Simulation summary

[DFT (PBE)] VHfSi₄ (space group Pm, #6): lattice constant a = 3.563 Å, lattice constant b = 3.604 Å, lattice constant c = 7.134 Å, density = 6.398 g/cm³, mean distance to the nearest neighbour = 2.520 Å, mean distance from Hf to its 10 nearest neighbours = 2.777 Å